Calculated properties

Ag$_{7}$CuRh$_{6}$ (Amm2, orthorhombic) | r2SCAN | density: 11.09 g/cm³ | mean distance to the nearest neighbour: 2.688 Å | lattice constant a: 3.889 Å | lattice constant b: 3.889 Å | lattice constant c: 28.43 Å | mean distance from Cu to its 12 nearest neighbours: 2.776 Å
Ir$_{2}$Ti$_{2}$La (I4/mmm, tetragonal), neutral lanthanum vacancy defect ($\mathrm{Vac_{La}}$), 25-atom cell, from the pure elements | r2SCAN | formation energy: 4.0 eV
Ni$_{6}$RhCo$_{5}$Zr$_{4}$ (Fmmm, orthorhombic) | PBEsol | density: 9.072 g/cm³ | mean distance to the nearest neighbour: 2.594 Å | lattice constant a: 7.402 Å | lattice constant b: 7.497 Å | lattice constant c: 14.71 Å | mean distance from Rh to its 12 nearest neighbours: 2.644 Å
Ti$_{3}$Al$_{4}$C$_{6}$ (R$\bar{3}$m, rhombohedral) | PBEsol | formation energy: -0.4 eV per atom
Au$_{4}$RhSc$_{5}$ (P4/mmm, tetragonal) | PBEsol | formation energy: -0.8 eV per atom
Ca3TlN (Pm-3m), neutral Ca-on-Tl antisite, 40-atom cell, from the pure elements | r2SCAN (remark: doubtful) | formation energy: 1.9 eV
CuGe2P3 (Imm2) | SevenNet-l3i5 (machine-learned potential) | bulk modulus: 80 GPa; vs observed: CuGe2P3 (E1, F-43m): bulk modulus = 86.7 GPa
W5As4 (I4/m), (110) surface, 6.8 Å film | rev-vdW-DF2 | density of states within about 0.2 eV of the Fermi level: 0.707 states/eV per atom